At the r2SCAN-D4//ωB97X-D3(BJ) level, the gas-phase reaction e + MoOS2 → MoS2 + O⁺ + 2e (remark: not checked against measurements) shows a thermodynamic threshold energy at 0 K of 19.72 eV. According to r2SCAN-D4//ωB97X-D3(BJ), non-resonant production of the Bi⁺/S⁻ ion pair by electron impact on gaseous BiS (remark: not checked against measurements; an atom's spin-orbit lowering may be too small) has a thermodynamic threshold energy at 0 K of 8.73 eV. At the PBE0-D3(BJ)//ωB97X-D3(BJ) level, the gas-phase dissociative electron attachment e⁻ + GeH3(NEtMe) → GeH2(NEtMe)⁻ + H (remark: not checked against measurements) shows a thermodynamic threshold energy at 0 K of 1.75 eV. According to CCSD(T)//ωB97X-D3(BJ), the dissociative attachment process e + InF2I → F⁻ + InFI in the gas phase (remark: not checked against measurements) has a thermodynamic threshold energy at 0 K of 1.13 eV.